Computed values

BP (boron phosphide), two-dimensional (2D) nanosheet by HSE06@PBE -> electron affinity (EA) 3.98 eV
ordered PbS₀.₅Se₀.₅ in Pmn2₁, #31, (100) surface plane, 8.6 Å thick film by PBE -> electron affinity (EA) 3.43 eV
YGaO3 in C2/m, (001) surface, 18.1 Å film by HSE06@PBE -> electron affinity (EA) 4.65 eV
C1 O4 Si1 in Cc, #9, (010) surface plane, 11.7 Å thick film by PBE -> electron affinity (EA) 5.32 eV
wurtzite lithium chloride, (112̄0) surface plane, 9.8 Å thick film by r2SCAN+D4 -> electron affinity (EA) 1.28 eV
BVS4 in I-4, (100) surface, 5.0 Å film by r2SCAN -> electron affinity (EA) 5.33 eV
Cu1 H2 Li1 in I4̄2d, #122, (110) surface plane, 7.5 Å thick film by PBE+D3(BJ) -> electron affinity (EA) 2.60 eV
zinc-blende Sn₀.₅Ge₀.₅, (110) surface plane, hydrogen-terminated film, 11.0 Å thick by r2SCAN+rVV10 -> electron affinity (EA) 4.00 eV